* Sc-V-Sn compound ScV₆Sn₄ (R3̄m, No. 166): r²SCAN E_f -0.2 eV per atom
* AgWAsO₆ (P3̄1c, No. 163): r²SCAN E_f -1.5 eV per atom
* strontium manganese phosphide (SrMn₄P₂) (Cmmm, No. 65): r²SCAN E_f -0.6 eV per atom
* magnesium zinc tungsten nitride (MgZnW₂N₄) (P3̄m1, No. 164): r²SCAN E_f -0.7 eV per atom
* Eu2O2(CO3) (Cmcm): r²SCAN E_f -2.6 eV per atom
* barium yttrium telluride (BaY₂Te₄) (Pnma, No. 62): r2SCAN+rVV10 E_f -1.9 eV per atom
* PdPoI2 (P21/m): r2SCAN+rVV10 E_f -0.3 eV per atom
* CdAt3 (C2): r2SCAN+rVV10 E_f -0.4 eV per atom
* Ca-Mg-Pd compound CaMg₃Pd (Pnma, No. 62): r²SCAN E_f -0.4 eV per atom
* Ti-Rh-Pd compound Ti₄Rh₃Pd (Pmma, No. 51): r²SCAN E_f -0.7 eV per atom
* GdYCr2O8 (I-4m2): r2SCAN+U E_f -2.8 eV per atom
* cesium tin oxide (Cs₂Sn₂O₃) (Pnma, No. 62): r2SCAN+rVV10 E_f -1.6 eV per atom
* Co-Ni compound CoNi (R3̄m, No. 166): r²SCAN E_f 0.0 eV per atom
* Sc-Zr-Zn compound Sc₂ZrZn₅ (Amm2, No. 38): r²SCAN E_f -0.3 eV per atom
* thallium lead uranium selenide (Tl₂Pb₃USe₆) (C2/m, No. 12): r2SCAN+rVV10 E_f -0.8 eV per atom
* Co-Rh-Pt compound Co₃RhPt₄ (Pmma, No. 51): r²SCAN E_f -0.1 eV per atom
* Ag₂GaSbTe₄ (Fmm2, No. 42): r2SCAN+rVV10 E_f -0.1 eV per atom
* C₅H₁₃ClN₂O₂S (P2₁/m, No. 11): r2SCAN+rVV10 E_f -0.4 eV per atom
* sodium lithium platinum oxide (Na₂Li₆PtO₆) (R3̄, No. 148): r²SCAN E_f -1.7 eV per atom
* Y4GeCSb (Cmcm): r²SCAN E_f -0.9 eV per atom
* Zn₂P₂O₇ (zinc pyrophosphate) (P1̄, No. 2): r²SCAN E_f -2.2 eV per atom; vs experiment: Zn2P2O7 (C2/c): formation enthalpy -600 kcal/mol (single crystal, 298.15 K)
* rubidium protactinium vanadium oxide (RbPaVO₅) (C2/c, No. 15): r²SCAN E_f -3.0 eV per atom
* Ca-Zn-Ga compound Ca₃Zn₂Ga₉ (Immm, No. 71): r²SCAN E_f -0.4 eV per atom
* NaThON (R3̄m, No. 166): r²SCAN E_f -2.1 eV per atom